DFT results

| Formula | Space group | Case | Theory | Remark | Result |
|---|---|---|---|---|---|
| tetragonal Pd8Ge | I4/mmm, tetragonal | - | HSE06 hybrid DFT | - | cell volume per atom 15 Å³/atom |
| monoclinic Pb5HgSe6 | C2/m, monoclinic | - | DFT (PBEsol) | - | cell volume per atom 28 Å³/atom |
| orthorhombic UAg2 | Cmcm, orthorhombic | - | r2SCAN meta-GGA | doubtful: it includes the strain energy of another functional's geometry | heat of formation 0.3 eV atom⁻¹ |
| rhombohedral CrP2Se6 | R3, rhombohedral | - | TM | doubtful: the average over energy may be far from the value at the Fermi level itself, and can even change the other way | spin polarization ratio near the Fermi energy 83.60 % |
| monoclinic Ni2CuTe6 | C2/m, monoclinic | - | rVV10 | - | cell volume per atom 24 Å³/atom |
| rhombohedral Ge7Si2C | R3m, rhombohedral | at 6 GPa | r2SCAN meta-GGA | - | cell volume per atom 19 Å³/atom |
| orthorhombic W2NiPt | Pmmm, orthorhombic | - | DFT (PBEsol) | - | cell volume per atom 14 Å³/atom |
| MnFeZn4 | Immm | - | DFT (PBEsol) | - | magnetization M 0.9 μ_B/atom |
| orthorhombic CBr3F | Pnma, orthorhombic | at 6 GPa | DFT-LDA | - | lowest optical-branch frequency at the BZ center (negative for an imaginary mode) 48.29 cm^-1 |
| hexagonal Hf3IrPdIn3 | P-6, hexagonal | -1% biaxial strain in the (11-20) plane | BEEF-vdW | - | density of states N(E) averaged over approximately E_F ± 0.2 eV 0.429 states/eV per atom |
| hexagonal ScTaPt4Ga2 | P-6m2, hexagonal | - | r2SCAN meta-GGA | - | heat of formation -0.9 eV atom⁻¹ |
| orthorhombic Fe3PtNi4 | Pmmm, orthorhombic | +0.5% uniaxial strain along [100] | PET-OMat-S (machine-learned potential) | - | strain energy per atom 0.202 meV/atom; uniaxial tensile stress (negative in compression) 1.110 GPa |